{"formula": "triclinic C14H12BBrF4O2", "sg": "P-1", "xc": "r2SCAN+rVV10", "quadrupole coupling size (Br) [MHz]": 548, "highest NQR line (Br) [MHz]": 286}
{"formula": "tetragonal Ag3Zn2Al", "sg": "P4/mmm", "xc": "r²SCAN", "quadrupole coupling size (Al) [MHz]": 1.38, "highest NQR line (Al) [MHz]": 0.414}